We ran r²SCAN+rVV10 on the etch step (*O)2(*SiH)SiH + H(g) → (*O)2SiH2 + *SiH• (H• breaking the Si-Si dimer bond; O inserted in two of its back bonds) on H-terminated Si(100)-(2×1), one H per dimer atom (periodic surface cell, 1.18 nm² in area) (remark: this method missed its lab check on barriers; no saddle was found; semilocal DFT tends to lower or remove radicals' barriers) and found that its activation energy referenced to the starting configuration of the path is 0.00 eV.
When the reaction BCl3(g) → BCl2* + Cl* (dissociative adsorption) at neighbouring atoms of two dimers in one row (bare Ge and bare Ge) on otherwise H-covered Si(001)-2×1 (2.36 nm² cell) is calculated with r²SCAN+rVV10 (remark: this method missed its lab check on barriers; no saddle was found), the reaction barrier referenced to the starting point of the path is 0.00 eV.
When the etch step (*O)3Si(OH) + HF(g) → (*O)2SiF(OH) + *OH (HF breaking the Si-O back bond, with a neighbouring group of the surface as the proton's relay) on amorphous SiO2 with 4.1 OH per nm² (at a site where one Si atom starts bonded to O at 1.59, O at 1.61, O at 1.64, O at 1.65 Å, 1.45 nm² cell) is calculated with RPBE//r²SCAN+rVV10 (remark: r2SCAN+rVV10 missed its lab check on barriers; one patch of a glass that a learned potential made; one site of one small amorphous model; the surface is metastable, as it has a lower form), the activation barrier relative to the adsorbed state is 1.22 eV, the transition-state energy relative to the separated reactants is 0.76 eV and the transition-state energy relative to the final state, ETS − EFS is 2.07 eV.
We ran optB88-vdW//r²SCAN+rVV10 on the reaction Ru(chd)(CO)3 → Ru(chd)(CO)2* + CO (Ru(chd)(CO)3 = tricarbonyl(1,3-cyclohexadiene)ruthenium) on β-Si₃N₄(0001) with 6.0 OH/nm² and 6.0 NH/nm² (1.50 nm² of surface per supercell) (remark: r2SCAN+rVV10 missed its lab check on barriers; the slab has a lower form) and found that its activation energy from the adsorbed state is 1.46 eV and its transition-state energy relative to the separated reactants is 0.68 eV.